MnSO<sub>3</sub> (R-3) by r²SCAN+U → Néel transition temperature 30 K, T<sub>MF</sub> 44 K, Weiss temperature -45 K, width of the magnon spectrum 4.5 meV, maximum magnon velocity 1.7 km/s
K6LiFe24S26Cl (Pmm2) by r²SCAN → volume 19.8 Å3/atom
Ca<sub>2</sub>Pd<sub>2</sub>Sn (C2/c) by r²SCAN → (ρλ)_max (worst transport axis) 26.1 ×10⁻¹⁶ Ω m²
Mn<sub>2</sub>PtAl (I-4m2) by r²SCAN → largest sphere-integrated spin magnetic moment 3.73 μ_B